TiCl4 adsorbed on hydroxylated anatase TiO2(001), with 4.7 terminal OH per nm², coverage 0.78 per nm², intact by rev-vdW-DF2//r²SCAN+rVV10 (remark: not checked against measurements; the real surface's reconstruction is left out; a bond of the surface opens) → energy of adsorption, negative when adsorption is favorable -1.13 eV
dimerized Ge(100) slab (2×1 reconstruction, one terminal H per dimer atom), band of the antisymmetric deformation of CH3 bonded to N (4 modes per cell) at the reacting site after the step Ge-H* + SiMe3(NMe2) → Ge-NMe2* + SiHMe3, cell area 1.3 nm² by r²SCAN+rVV10 (remark: the product may have lower forms) → intensity-weighted ⟨ν̃_harm⟩ 1473 cm^-1, harmonic frequency ω of the deuterated analog (D for H) 1061 cm^-1
SiCl(ads) + H(ads) → HCl(ads) + Si(ads) on Si-terminated tetragonal WSi2(112) by harmonic transition-state theory on RPBE//rev-vdW-DF2 → log10(k_f/s⁻¹) at 200 °C, per site at unit coverages -1.9, log10(k_f/s⁻¹) at 300 °C, per site at unit coverages 0.9, log10(k_f/s⁻¹) at 400 °C, per site at unit coverages 2.8, base-10 logarithm of the per-site reverse rate constant in s⁻¹ at 300 °C and unit coverages 9.9
pristine am-InGaZnO4 surface, surface Zn atom (bonded to 3 O, and to O of the adsorbate; 1.6 Å below the adsorbate-free surface's top heavy atom) beside intact adsorbed Si(OEt)4, 0.86 nm⁻² coverage by PBEsol ΔSCF on r²SCAN+rVV10 geometries (remark: its lab check passed, but had no case like this; one small patch, and a learned potential made the glass; its calibration, in a metal, may not carry over; at best metastable, as a reacted form is lower) → Zn 2p3/2 core-electron binding energy (CEBE) from the adsorbate-free substrate's vacuum level on a scale anchored to one measured line 1027.18 eV
TaN in P-6m2, WC-type structure, in tension along [10-11], other stresses relaxed by RPBE (remark: the same calculation in r2SCAN missed its lab check) → ideal tensile strength σ_ideal at the first Cauchy stress maximum 33.2 GPa
wurtzite Al0.75Sc0.25N(0001) sandwiched between short-circuited B-terminated TiB2(0001) electrodes, abrupt-interface single-domain slab with 8 cation planes, minority cations forming ordered zigzag chains, film lattice imposed in plane on AlB2-type TiB2 by PBEsol with a finer k-mesh on r²SCAN+rVV10 geometries (remark: the same calculation in HSE06 missed its lab check; the electrode is strained by up to 6.8%) → Schottky barrier for electrons Φ_Bn (P away from the contact) 1.14 eV, n-type Schottky barrier with polarisation pointing towards the interface 2.33 eV, φ_Bp at the interface where P points from the electrode into the film 2.62 eV, hole barrier Φ_h at the interface with positive bound polarization charge 1.43 eV
alpha-alumina in R-3c, no. 167, Zn_{Al}, -1 charge state, excluding phonon scattering by free carriers, isotropic average by r²SCAN + T-matrix and Boltzmann transport (remark: this method missed its lab check on dopants that give free carriers; the defect's scattering is probably a little low) → phononic thermal conductivity at room temperature with 1 × 10¹⁷ defects per cubic centimeter 39.5 W/mK, lattice thermal conductivity at room temperature for a defect concentration of 1 × 10¹⁸ cm⁻³ 39.4 W/mK, κ_ph (T = 300 K, n_def = 1 × 10¹⁹ cm⁻³) 38.2 W/mK, lattice thermal conductivity (LTC) with 1 × 10^20 defects/cm^3 at room temperature 31.6 W/mK, phonon heat conductivity for 1 × 10²¹ defects per cubic centimeter at room temperature 18.2 W/mK
initially bare Mo(110), then modified (added H: 3.6 per nm²), recoil ejection of Mo from the surface, kick along the outward normal to the Mo atom, which has 10 Mo-Mo and 1 Mo-H bonds to the surface and lies 1.07 Å below the highest atom, 0.84 nm² cell at 0 K, one trajectory after a recoil of 8.206 eV by r²SCAN molecular dynamics → height gained by the molybdenum atom after 134.99 fs 3.52 Å, height gained by the molybdenum atom after 172.39 fs 4.01 Å, height gained by the molybdenum atom after 216.39 fs 4.50 Å
palladium monosilicide in Pnma, no. 62, C substituting for Si in an off-center position by RPBE + defect scattering theory (remark: not checked against measurements) → orientationally averaged specific residual resistivity (dilute limit) 26.6 μΩ cm per at.%
(110) rs-MgO/rs-BeO SL, period of 1 + 1 cation layers, stress-free P21 structure, a ≤ b in pseudocubic notation by DFT-LDA (remark: the same calculation in PBEsol on the r2SCAN+rVV10 structure missed its lab check; the rock-salt cell is probably only metastable) → high-frequency dielectric constant along a 3.01, bb component of the electronic dielectric tensor 3.06, optical dielectric constant along the c axis 3.09
pristine (100) surface of TiN, bis(ethylcyclopentadienyl)ruthenium adsorbed on a full inhibitor layer of trichloro(propyl)silane (bound by Si(nPr)Cl3 → SiC3H7Cl2* + Cl*; 1.7 per nm²), less one molecule per cell,, 1.78 nm² supercell by optB88-vdW//r²SCAN+rVV10 (remark: not checked against measurements) → adsorption energy for molecular (undissociated) adsorption, negative if favorable -1.78 eV
gas-phase negative ion formation via e⁻ + ZrH2Cl → ZrHCl + H⁻ by B2GP-PLYP-D3(BJ)//ωB97X-D3(BJ) (remark: not checked against measurements; a structure keeps a stray imaginary mode) → thermodynamic threshold (T = 0 K) 2.56 eV
4H-SiC (space group P6₃mc) in which Al replaces 2.78% of the C atoms (1.3×10²¹ cm⁻³), ordered neutral k-site dopants, 4 Si neighbors, undoped-host lattice (r2SCAN), site sym. 3m, w/o SOC by LAK on r²SCAN geometries (remark: not checked against measurements; another form is close in energy, and other methods may prefer it) → calculated mean energy of the lowest majority-spin impurity band in the gap (above the valence band edge) 0.79 eV, calculated bottom of the lowest majority-spin impurity band in the gap (above the valence band edge) 0.49 eV, calculated top of the lowest majority-spin impurity band in the gap (above the valence band edge) 1.21 eV, occupancy of the lowest majority-spin impurity band in the band gap 100 %, share on Al of the lowest majority-spin impurity band in the gap 21 %, share on Al's neighbors of the lowest majority-spin impurity band in the gap 33 %
amorphous In-Ga-O with In:Ga = 1:5, Ga atom (neighbours O at 1.84, 1.90, 1.91 and 2.18 Å; nearest metal Ga at 2.69 Å; 1.83 Å from the defect) with the most spin in its sphere at an O vacancy (charge +1; the missing O was bonded to 3 Ga; nearest metals Ga at 1.2 Å, Ga at 1.8 Å, Ga at 3.3 Å, Ga at 3.6 Å and Ga at 3.6 Å) by LAK on r²SCAN geometries (remark: not checked against measurements; a learned potential made the glass; the isotropic part lacks core polarization; this form is never the stable one in HSE06) → ⁶⁹Ga isotropic hyperfine coupling constant 1655 MHz, smallest-magnitude principal value of the ⁶⁹Ga hyperfine tensor 1605 MHz, ⁶⁹Ga hyperfine tensor eigenvalue of second-largest magnitude 1608 MHz, ⁶⁹Ga HFC tensor principal value of greatest magnitude 1752 MHz
YNi4B in P6/mmm, no. 191, relaxed using the r2SCAN functional by r²SCAN + Boltzmann transport with a constant mean free path (remark: this method missed its lab check; the bands' parts of the mean Hall coefficient nearly cancel, so unequal scattering could change even its sign; so anisotropic that a polycrystal's value can lie far from the mean) → 295 K Hall concentration (unsigned, from the mean Hall coefficient) 19.1 ×10²² cm⁻³, Hall-effect mobility at 295 K per nm of carrier mean free path 0.206 cm² V⁻¹ s⁻¹
clean W(110), Mo(CO)6 adsorbed on a full inhibitor layer of benzenethiol (bound by PhSH → C6H5* + S* + ½ H2; 2.0 per nm²), 1.48 nm² supercell, gas pressure 10 Pa by transition-state theory on r²SCAN+rVV10 (remark: not checked against measurements; with estimated vibrations) → common logarithm of the fraction of sites occupied by the intact molecule at equilibrium at 250 °C, disregarding reactions -9.3